1. a-Fe63P17Zr20: DFT (r2SCAN) (remark: a learned potential made the glass) harmonic cV at 100 K 0.232 J/g·K, harmonic cV at 150 K 0.311 J/g·K, harmonic cV at 200 K 0.351 J/g·K, harmonic cV at 250 K 0.374 J/g·K, harmonic cV at 300 K 0.388 J/g·K, harmonic cV at 400 K 0.402 J/g·K
2. melt-quenched amorphous In11S82Sn7: r2SCAN+rVV10 (remark: a learned potential made the glass) harmonic cV at 500 K 0.506 J/g·K, harmonic cV at 600 K 0.513 J/g·K
3. melt-quenched amorphous Sn0.36In0.35Zr0.17Zn0.12O1.705: r2SCAN+rVV10 (remark: a learned potential made the glass) harmonic cV at 100 K 0.168 J/g·K, harmonic cV at 150 K 0.250 J/g·K, harmonic cV at 200 K 0.312 J/g·K, harmonic cV at 250 K 0.358 J/g·K, harmonic cV at 300 K 0.391 J/g·K, harmonic cV at 400 K 0.433 J/g·K
4. melt-quenched amorphous B0.7Na0.3O1.2: r2SCAN+rVV10 (remark: a learned potential made the glass) harmonic cV at 100 K 0.393 J/g·K, harmonic cV at 150 K 0.559 J/g·K, harmonic cV at 200 K 0.699 J/g·K, harmonic cV at 250 K 0.821 J/g·K, harmonic cV at 300 K 0.927 J/g·K, harmonic cV at 400 K 1.10 J/g·K
5. melt-quenched amorphous Sb29Te71: r2SCAN+rVV10 (remark: a learned potential made the glass) harmonic cV at 100 K 0.170 J/g·K, harmonic cV at 150 K 0.184 J/g·K, harmonic cV at 200 K 0.190 J/g·K, harmonic cV at 250 K 0.193 J/g·K, harmonic cV at 300 K 0.194 J/g·K, harmonic cV at 400 K 0.196 J/g·K
6. melt-quenched amorphous Hf0.5Lu0.28La0.22O1.75: r2SCAN+rVV10 (remark: a learned potential made the glass) harmonic cV at 100 K 0.128 J/g·K, harmonic cV at 150 K 0.183 J/g·K, harmonic cV at 200 K 0.225 J/g·K, harmonic cV at 250 K 0.255 J/g·K, harmonic cV at 300 K 0.276 J/g·K, harmonic cV at 400 K 0.303 J/g·K
7. melt-quenched amorphous Zr0.43Ta0.37Hf0.13Si0.07O2.185: r2SCAN+rVV10 (remark: a learned potential made the glass) harmonic cV at 100 K 0.145 J/g·K, harmonic cV at 150 K 0.219 J/g·K, harmonic cV at 200 K 0.276 J/g·K, harmonic cV at 250 K 0.319 J/g·K, harmonic cV at 300 K 0.352 J/g·K, harmonic cV at 400 K 0.394 J/g·K
8. a-Fe73Hf15Si12: DFT (r2SCAN) (remark: a learned potential made the glass; some cells are partly ordered) harmonic cV at 100 K 0.194 J/g·K, harmonic cV at 150 K 0.259 J/g·K, harmonic cV at 200 K 0.293 J/g·K, harmonic cV at 250 K 0.311 J/g·K, harmonic cV at 300 K 0.323 J/g·K, harmonic cV at 400 K 0.335 J/g·K